Compound & System & Method & Remark & net number of Nb atoms deposited per unit area per cycle at 300 °C [atoms/nm²] & net number of Si atoms deposited per unit area per cycle at 300 °C [atoms/nm²] \\
\hline
NbSi$_2$ thermal ALD with alternating Nb(CH$_3$)$_3$Cl$_2$ and Si$_2$H$_6$ pulses, Nb(CH$_3$)$_3$Cl$_2$ first, on Si-terminated NbSi$_2$(10$\bar{1}$2) & doses: 10 Pa for 2 s then 100 Pa for 10 s, with 5 s purges & a mean-field microkinetic model on r2SCAN+rVV10//rev-vdW-DF2 (worse than guessing on published processes) & this model missed its lab check; the model has no sink for the precursor's carbon, so any that stays limits growth; some by-products' volatility is assumed; saturation is unsure, as dense layers rebuild the surface; no growth of NbSi2, with solid C favoured; that may be false, as this functional puts deposition too far uphill & 0.0091 & 0.018 \\